Calculated properties

monoclinic HfO2 (space group P21/c), Br on O's site, charge +3, on the O site with 3 Hf at 2.04 to 2.14 Å, atom: Hf with 6 O at 1.99 to 2.30 Å and 1 Br at 2.55 Å, 2.4 Å from the defect; PBEsol ΔSCF on r2SCAN geometries (remark: such values missed their lab check, which had only other elements; the frozen core may make Hf's shifts 10 to 20% too large); core-level Hf 4f binding-energy shift (relative to the perfect crystal) 0.74 eV